Calculated properties

| Formula | Case | Functional | Remark | Joint adsorption energy of both molecules prior to reaction, with negative values for bound states [eV] |
|---|---|---|---|---|
| β-Si3N4(0001) with 6.0 NH2 and 6.0 NH per nm² | etch step (*N)2SiF2 + HF(g) + HF(g) → (*N)SiF3 + *NH + HF(g) (HF breaking the Si-N back bond, with a second HF as the proton's relay; once the site has reacted with 1 HF; the site also has a dative bond to *NH2), 1.50 nm² cell | r2SCAN+rVV10 | not checked against measurements; a proton is already shared or passed in the adsorbed state | -1.71 |